Computed values

| Crystal | Space group | Method | Remark | Electronic dielectric constant | experiment |
|---|---|---|---|---|---|
| B4C | Cm | r²SCAN | - | 6.76 | - |
| rhombohedral Sb2Te3 | R-3m, No. 166 | BLYP | it relaxed far from the starting structure | 14.9 | electronic permittivity 50 (in the basal plane) |